First-principles data

single F atom inserted into amorphous Ta36Si14N50, in one cell, at the most stable site, with nearby atoms Ta 2.05, Ta 2.19, N 2.42 Å away, without zero-point energy; r²SCAN (remark: not checked against measurements; a learned potential made the glass); solution energy E_sol at the lowest-energy site (per atom, referenced to F2 gas) -4.17 eV
an extra C atom in amorphous W2N, mean over cells, without zero-point energy; RPBE on rescaled r2SCAN geometries (remark: not checked against measurements; the glass itself settled at a site, which makes this unsure; a learned potential made the glass); solution energy at the most stable site (per atom, from diamond) -0.74 eV
single O atom inserted into amorphous Ti35Si22N43, in one cell, at the most stable site, with nearby atoms Si 1.71, Ti 2.09, Ti 2.14, Ti 2.17, Ti 2.30 Å away, without zero-point energy; RPBE on rescaled r2SCAN geometries (remark: not checked against measurements; a site's energy may be too low, if the glass itself settled; a most stable site has a host atom moved to another place, and a lower one may have been missed; a learned potential made the glass); energy change per atom on dissolving from triplet O2 gas into the most stable site -3.75 eV
single O atom inserted into amorphous Ta2N, most favorable site in a single supercell, 2.07, 2.11, 2.12 and 2.14 Å from nearby Ta atoms, zero-point energy not included; PBEsol on rescaled r2SCAN geometries (remark: not checked against measurements; the glass itself settled at a site, which makes this unsure; a learned potential made the glass); energy change per atom on dissolving from triplet O2 gas into the most stable site -4.12 eV
single F atom inserted into amorphous Ti37Al27C36, zero-point energy omitted, average of the model structures; PBEsol on rescaled r2SCAN geometries (remark: not checked against measurements; a cell of the glass isn't fully settled; the glass itself settled at a site, which makes this unsure; a site's energy may be too low, if the glass itself settled; a most stable site has a host atom moved to another place, and a lower one may have been missed; a learned potential made the glass); solution energy E_sol at the lowest-energy site (per atom, referenced to F2 gas) -3.67 eV
an extra Cl atom in amorphous Ta2N, mean over cells, without zero-point energy; RPBE on rescaled r2SCAN geometries (remark: not checked against measurements; the glass itself settled at a site, which makes this unsure; a most stable site has a host atom moved to another place, and a lower one may have been missed; a cell of the glass isn't fully settled; a learned potential made the glass); solution energy E_sol at the lowest-energy site (per atom, referenced to Cl2 gas) -0.39 eV
single H atom inserted into amorphous Ti35Si22N43, one cell, most stable site, distances to neighboring Ti atoms 1.82, 1.90 and 2.07 Å, without ZPE correction; RPBE on rescaled r2SCAN geometries (remark: not checked against measurements; a learned potential made the glass); solution energy E_sol at the lowest-energy site (per atom, referenced to H2 gas) -0.33 eV
single Cl atom inserted into amorphous Ti42Si8N50, in one cell, at the most stable site, with nearby atoms Ti 2.45, Ti 2.47, Ti 2.49, N 2.73, N 2.75, N 2.77, Ti 3.01 Å away, without zero-point energy; PBEsol on rescaled r2SCAN geometries (remark: not checked against measurements; a most stable site has a host atom moved to another place, and a lower one may have been missed; a learned potential made the glass); solution energy E_sol at the lowest-energy site (per atom, referenced to Cl2 gas) -1.29 eV
single H atom inserted into amorphous Ta2N, one cell, most stable site, distances to neighboring Ta atoms 1.96, 1.97 and 2.02 Å, without ZPE correction; RPBE on rescaled r2SCAN geometries (remark: not checked against measurements; a learned potential made the glass); solution energy E_sol at the lowest-energy site (per atom, referenced to H2 gas) -0.28 eV
single C atom inserted into amorphous Ta4N5, in one cell, at the most stable site, with nearby atoms Ta 2.08, Ta 2.13, Ta 2.13, Ta 2.19, Ta 2.32 Å away, without zero-point energy; PBEsol on rescaled r2SCAN geometries (remark: not checked against measurements; a learned potential made the glass); solution energy at the most stable site (per atom, from diamond) 0.26 eV
single N atom inserted into amorphous Ta4N5, in one cell, at the most stable site, with nearby atoms Ta 2.11, Ta 2.15, Ta 2.17, Ta 2.19, Ta 2.32 Å away, without zero-point energy; r²SCAN (remark: not checked against measurements; the glass itself settled at a site, which makes this unsure; a most stable site has a host atom moved to another place, and a lower one may have been missed; a learned potential made the glass); solution energy E_sol at the lowest-energy site (per atom, referenced to N2 gas) -1.81 eV
an extra C atom in amorphous WSi2, in one cell, at the most stable site, with nearby atoms Si 1.89, Si 1.91, Si 1.91, W 2.14, W 2.15 Å away, without zero-point energy; PBEsol on rescaled r2SCAN geometries (remark: not checked against measurements; a cell of the glass isn't fully settled; a learned potential made the glass); solution energy at the most stable site (per atom, from diamond) 0.08 eV
single N atom inserted into amorphous MoN, in one cell, at the most stable site, with nearby atoms Mo 1.99, Mo 2.12, Mo 2.18, Mo 2.21, Mo 2.26 Å away, without zero-point energy; RPBE on rescaled r2SCAN geometries (remark: not checked against measurements; a learned potential made the glass); solution energy E_sol at the lowest-energy site (per atom, referenced to N2 gas) -0.35 eV
single O atom inserted into amorphous Ta36Si14N50, in one cell, at the most stable site, with nearby atoms Si 1.66, Ta 1.99, Ta 2.14 Å away, without zero-point energy; r²SCAN (remark: not checked against measurements; a learned potential made the glass); energy change per atom on dissolving from triplet O2 gas into the most stable site -4.56 eV
single F atom inserted into amorphous TiN, one cell, most stable site, distances to neighboring Ti atoms 2.07, 2.14 and 2.57 Å, without ZPE correction; PBEsol on rescaled r2SCAN geometries (remark: not checked against measurements; a cell of the glass isn't fully settled; a most stable site has a host atom moved to another place, and a lower one may have been missed; a learned potential made the glass); solution energy E_sol at the lowest-energy site (per atom, referenced to F2 gas) -4.51 eV
single O atom inserted into amorphous Ta4N, most favorable site in a single supercell, 2.02, 2.05, 2.09 and 2.14 Å from nearby Ta atoms, zero-point energy not included; PBEsol on rescaled r2SCAN geometries (remark: not checked against measurements; a most stable site has a host atom moved to another place, and a lower one may have been missed; a learned potential made the glass); energy change per atom on dissolving from triplet O2 gas into the most stable site -4.13 eV